Simulation summary

| Compound | Symmetry | Case | Theory | Remark | Result |
|---|---|---|---|---|---|
| Si(100)-(2×1), with one H on each dimer atom | - | reaction SiH3Me → SiH2Me* + H* (opening one of the surface's Si-Si bonds; SiH3Me = methylsilane), 1.18 nm² cell, gas at 10 Pa | transition-state theory on HSE06-D3(BJ)//r2SCAN+rVV10 | r2SCAN+rVV10 missed its lab check on sticking probabilities | Arrhenius activation energy of the reaction from the adsorbed state at 250 °C 2.19 eV; log10 of the rate constant from the adsorbed state in s⁻¹ at 250 °C -8.2; lg(k$_{rev}$/s⁻¹), T = 250 °C -7.9; log10 of the reaction probability per surface collision at 250 °C -20.8 |
| amorphous SiO$_2$ with a surface OH density of 4.1 nm⁻² | - | N atom (in C6H6N; bonded to H and C, and to Si of the surface) of the adsorbed product of the step OH* + aniline → NHPh* + H2O, adsorption density 0.69 nm⁻² | r2SCAN+rVV10 | one small patch, and a learned potential made the glass; the surface is metastable, as it has a lower form; the product may have lower forms | d_N-H 1.01 Å; d_N-C 1.40 Å; N(adsorbate)-Si(surface) bond distance 1.71 Å; height above the topmost non-hydrogen atom of the adsorbate-free surface -0.2 Å |
| rutile cell of 8 TiO$_2$ formula units with 2 Ti replaced with Y and 1 O atom removed | - | lowest-energy configuration found, (110) film under 0% biaxial strain, space group Imm2 | r2SCAN+rVV10 | not checked against measurements; for one orientation of the dopants | average Ti bond length 1.905 Å; shortest nearest-neighbour bond length at Ti sites 1.763 Å; Ti-site ECoN 4.9; largest titanium shift from the ideal position 0.45 Å; average Y bond length 2.239 Å; shortest nearest-neighbour bond length at Y sites 2.201 Å |
| OH adsorbed on hydroxylated monoclinic HfO2(001), with 7.6 bridging OH per nm² | - | associative (non-dissociative) adsorption at 0.95 nm⁻² | r2SCAN+rVV10 | - | net QTAIM charge of the adsorbate -0.41 e; adsorption-induced vacuum level shift -0.15 eV; absolute net spin population of the adsorbate from Hirshfeld analysis 0.42 Bohr magnetons |
| NHNH adsorbed on the Ni (111) facet | - | - | r2SCAN+rVV10//rev-vdW-DF2 | the same calculation in rev-vdW-DF2 missed its lab check | ΔE$_{ads}$ (negative for stable adsorption) -2.29 eV; formation energy w.r.t. NH$_3$(g) + H$_2$(g) 1.29 eV |
| amorphous InGaZnO4 of low density (5.53 g/cm³) | - | In atom (bonded to 6 O; 3.38 Å from the defect) at an O vacancy holding two H (charge 0; as two H on metals; the missing O was bonded to 1 In and 2 Ga; nearest metals Ga at 1.6 Å, In at 2.2 Å, Ga at 2.5 Å, Zn at 2.9 Å and Ga at 3.6 Å) | LAK on r2SCAN geometries | such values missed their lab check, which had only other elements; a learned potential made the glass | C_Q (e²qQ/h) of ¹¹⁵In -146 MHz |
| bare C54-TiSi2(001) | - | Zn atom (bonded to 2 C, and to 2 Si and 2 Ti of the surface) of intact adsorbed ZnEt2, coverage 0.64 per nm² | r2SCAN ΔSCF on r2SCAN+rVV10 geometries | its lab check passed, but had no case like this; the thin slab distorts; the surface is metastable, as it has a lower form; its calibration, in a metal, may not carry over | Zn 2p3/2 core-level binding energy relative to E$_F$ (calibrated against one experimental peak) 1021.48 eV |
| hexagonal BaSn$_3$ | P6$_3$/mmc, no. 194 | r2SCAN-relaxed structure | r2SCAN + spin-orbit coupling | - | ⟨v$_F$⟩ 9.72 ×10⁵ m/s |